Simulation summary

formula & system & theory & remark & result \\
\hline
adsorbate-free Cu (110) facet & surface Cu atom (bonded to H and 7 Cu, and to Si of the adsorbate; 0.1 Å above the adsorbate-free surface's top heavy atom; one of 3 alike) beside the adsorbed product of the step SiH4 → SiH3* + H*, 0.93 nm⁻² coverage & r²SCAN ΔSCF on r²SCAN+rVV10 geometries & its lab check passed, but had no case like this; the product may have lower forms & core-level Cu 2p3/2 binding energy (from the Fermi level, calibrated to one measured line) 933.03 eV; core-level Cu 2p3/2 binding-energy shift (relative to the substrate's own line) 0.23 eV; initial-state part of the Cu 2p3/2 shift (relative to the substrate's own line) 0.18 eV; final-state (screening) part of the Cu 2p3/2 shift (relative to the substrate's own line) 0.05 eV \\
Si(100)-(2×1), with one H on each dimer atom & Cu atom (in C5H7CuO2; bonded to 2 O, and to 2 Si of the surface) of the adsorbed product of the step Si-H* + Cu(acac)2 → Si-Cu(acac)* + Hacac, coverage 0.85 per nm² & PBEsol ΔSCF on r²SCAN+rVV10 geometries & its lab check passed, but had no case like this; its calibration, in a metal, may not carry over; the product may have lower forms; less sure for a transition metal in a compound & core-level Cu 2p3/2 binding energy (from the vacuum level of the adsorbate-free surface, calibrated to one measured line) 937.43 eV \\
bare Cu2O(111) & surface Cu atom (bonded to 2 H and O, and to Si of the adsorbate; 0.3 Å below the adsorbate-free surface's top heavy atom) beside reacted SiH3(NiPr2) (split into C6H16NSi (on Cu and O) and H (on Cu)), coverage 0.81 per nm² & r²SCAN ΔSCF on r²SCAN+rVV10 geometries & its lab check passed, but had no case like this; another termination may be more stable; the surface is metastable, as it has a lower form; includes a rearrangement of the slab; its calibration, in a metal, may not carry over; other products may be lower; less sure for a transition metal in a compound & core-level Cu 2p3/2 binding energy (from the vacuum level of the adsorbate-free surface, calibrated to one measured line) 938.08 eV \\